DFT results

Compound; Symmetry; System; Functional; Computed smallest direct gap [eV]
CdHgS2; No. 156; +1.5% (0001) biaxial strain, out-of-plane dimension fixed; PBE0@PBE; 1.802
GeSiO4; No. 65; +0.5% (100) biaxial strain; HSE06@PBE; 4.482
molybdenum sulfide selenide (MoSeS); No. 12; -2% (100) biaxial strain; LDA; 1.200
Cd4S2SeTe; No. 8; uniaxial ε_[010] = +3%, ε⊥ = 0; GGA-PBEsol; 0.441
In3AlB2N6; No. 8; pressurized to 2.5 GPa; r²SCAN; 1.035
Ba3Sn2TiO9; No. 123; -0.8% (100) biaxial strain; r²SCAN; 2.501
AlB5N6; No. 8; pressurized to 4 GPa; r²SCAN; 6.192
SiGe; No. 216; cell parameters taken from SiSn; MS2; 0.165